DFT results

Q: What does HSE give for As on Si's site next to S on O's site in alpha-quartz SiO2 in P3221 (in its lowest form at each charge) (remark: the supercell may bias an open shell's anisotropy; not checked against measurements)?
A: The ΔE^f (q = 0, hydrostatic, ΔV/V0 = -1.5%) is 96 meV, the ΔE^f (q = 0, hydrostatic, ΔV/V0 = +1.5%) is -92 meV, the formation energy at -2% (001) biaxial strain relative to the unstrained crystal, q = 0 is 202 meV, the formation energy at +2% (001) biaxial strain relative to the unstrained crystal, q = 0 is -190 meV, the strain-induced shift in formation energy for the lowest-energy defect orientation, uniaxial stress along [100], -1% strain, q = 0 is 43 meV and the strain-induced shift in formation energy for the lowest-energy defect orientation, uniaxial stress along [100], +1% strain, q = 0 is -59 meV.

Task: estimate the HSE result for tungsten at the hafnium position adjacent to yttrium at the hafnium position in m-hafnium(IV) oxide (lowest-energy structure taken separately for each charge) (remark: the supercell may bias an open shell's anisotropy; not checked against measurements).
Answer: variation in defect formation energy with Fermi level at the top of the valence band, charge state -1, isotropic volume change of -1.5% 94 meV, variation in defect formation energy with Fermi level at the top of the valence band, charge state -1, isotropic volume change of +1.5% -76 meV, E_form(ε_biax = -2%) − E_form(ε_biax = 0), (001) plane, q = -1, EF = EV 230 meV, E_form(ε_biax = +2%) − E_form(ε_biax = 0), (001) plane, q = -1, EF = EV -205 meV, formation energy change ΔE_form at the VBM for defect charge -1 (uniaxial stress ∥ [100], -1% strain) 70 meV and formation energy change ΔE_form at the VBM for defect charge -1 (uniaxial stress ∥ [100], +1% strain) -70 meV